DFT results

## orthorhombic TaTi [Cmmm, orthorhombic]
DFT-PBEsol results
atomic volume: 17.0 Å^3/atom

## trigonal CuSb2GaTe5 [P3m1, trigonal]
PBE+D3(BJ) results
atomic volume: 26.9 Å^3/atom

## antiperovskite CdCNi3
DFT-PBE results
atomic volume: 11.5 Å^3/atom

## monoclinic ordered Sn0.1Ge0.8Si0.1 [Cm, monoclinic]
DFT-PBEsol results
atomic volume: 23.6 Å^3/atom